{"compound": "tetragonal Ni4Rh3Cu intermetallic", "space_group": "No. 139", "method": "r²SCAN", "total magnetic moment per atom [Bohr magnetons per atom]": 0.79}